Calculations on TaTi₅ in P6̄2m (-2.4% uniaxial strain along [0001]) with mTASK yield a DOS near EF (about ±0.2 eV) of 1.160 states/eV per atom.
With r2SCAN, we obtain for TlZnN₃O₆ in R3 a me* of 2.95 m₀.
With rVV10, we obtain for C₁₂H₁₂O₄ in C2/m (at 4.5 GPa) a softest optical mode frequency at q = 0 (negative if unstable) of 24.56 cm-1.
Calculations on InHf₂Te₄ in P2/m with HISS yield a volume per atom of 33.9 Å³ per atom.
Calculations on C₆H₁₁NSe₅ in P1 with r2SCAN+D3(BJ) (remark: doubtful) yield a me* of 2.43 m₀.
With PBEsol, we obtain for Cd₈RhU₂ in P4/mmm a volume per atom of 21.9 Å³ per atom.
With PET-OMat-S (machine-learned potential), we obtain for TaCu₂ScO₆ in R3 a softest optical mode frequency at q = 0 (negative if unstable) of -172.5 cm-1.
Calculations on MnSr₃N₃ in P6₃/m (+1% biaxial strain in the (0001) plane) with r2SCAN yield an out-of-plane strain normal to (0001) of -0.648 %.